[PBEsol+D3(BJ)] SrSbSe₂F (space group No. 129), atomically thin sheet, 1-layer-thick film: ionization potential (IP) = 4.99 eV
[PBEsol] (110)-oriented L10 FeNi surface (space group No. 123), t_film = 7.0 Å: E_surf = 2.80 J m⁻²
[LDA] (010)-oriented titanium orthosilicate surface (space group No. 65), t_film = 6.2 Å: electron affinity (EA) = 6.63 eV
[PBE] ordered TiGe₀.₅Si₁.₅ (space group No. 5): volume = 14.7 Å³/atom
[PBE] (11-20)-oriented Co₂Zr₂PSb surface (space group No. 160), t_film = 8.3 Å: work function = 3.77 eV
[PBEsol] (110)-oriented Ni₃Hf₂Si₄ surface (space group No. 64), t_film = 4.8 Å: electronic DOS in a window of about ±0.2 eV centered on the Fermi energy = 0.596 states/eV per atom
[rVV10] iron diiodide (space group No. 164): lattice parameter a = 4.039 angstrom, cell length c = 6.693 angstrom [experiment: a = 4.05 Å (CdI2 type)]
[r2SCAN] AlTi₂Si₂Ge (space group No. 5): electronic DOS in a window of about ±0.4 eV centered on the Fermi energy = 0.506 states/eV per atom, energy of mixing ΔE_mix (reference states: TiSiGe and TiAlSi, both in space group Fdd2) = -7.233 meV/atom
[PBE] palladium, neutral vacancy, 27-atom supercell: average displacement of first-nearest-neighbor atoms away from the defect site = -0.042 angstrom, maximum displacement of a host atom from its unrelaxed position = 0.042 angstrom
[PBEsol] (001)-oriented CuHfGe surface (space group No. 139), t_film = 13.3 Å: work function = 3.47 eV
[PBE] NbTa₄HfN₆ (space group No. 8): E_form = -1.03 eV per atom
[LDA] (11-20)-oriented Zn₂Hg₂Se₂TeS surface (space group No. 160), t_film = 6.4 Å (remark: doubtful: it includes the strain energy of another functional's geometry): E_surf = 0.30 J m⁻²
[SevenNet-l3i5 (machine-learned potential)] Ni₂Co₄Rh (space group No. 160): volume = 11.5 Å³/atom
[PBEsol] (11-20)-oriented zinc tin antimonide surface (space group No. 160), t_film = 8.9 Å: average distance from each atom to its closest neighbor = 2.674 angstrom, height difference between the highest and lowest nuclei in the film = 7.398 angstrom, closest atom–atom distance = 2.577 angstrom
[PET-MAD-S 1.6 (machine-learned potential)] Sn₃HfS₅Se₂Te (space group No. 1): Hill-averaged shear modulus G_H = 22.91 GPa, Young's modulus (Voigt–Reuss–Hill average) = 58.01 GPa, maximum phonon frequency at Γ (simulation cell) = 315.6 1/cm, energy of mixing ΔE_mix (reference states: Sn₄S₅Se₂Te and Hf₄S₅Se₂Te, both in space group Cm) = 22.27 meV/atom
[WC] (100)-oriented CuZrSiP surface (space group No. 129), t_film = 7.1 Å: work function = 4.55 eV